Computed values

1. ScZr3Zn8 in P3m1: r²SCAN scandium 3d density of states at the Fermi energy per eV per scandium atom 1.10, zirconium 4d density of states at the Fermi energy per eV per zirconium atom 1.08, zinc 3d density of states at the Fermi energy per eV per zinc atom 0.014
2. hexagonal Ca1 Pd1 Te1 in P63/mmc, no. 194: r²SCAN shortest Pd–Te distance 2.64 Å, shortest Ca–Pd distance 3.31 Å
3. CaU2Si2O10(OH)2·5H2O in P21: r²SCAN Vzz(Ca) -0.54 ×10²¹ V/m², (Vxx − Vyy)/Vzz at the Ca site 0.98, Ca quadrupolar coupling constant CQ (absolute value) 0.529 MHz, highest NQR transition frequency for Ca 0.102 MHz
4. monoclinic Br1 Cu1 I1 in P21/c, no. 14: r²SCAN+U+rVV10 colour parameter L* 63, CIELAB a* -1, yellowness (b*) 5, C*ab 5